{"compound": "CoSi2", "space_group": "I4/mmm, tetragonal", "system": "substitutional zinc on the silicon site, (001)-oriented, in-plane biaxial strain of +1%, 1 of 16 sites doped", "method": "DFT (PBEsol)", "density of states within about 0.4 eV of the Fermi level [states/eV per atom]": 0.424}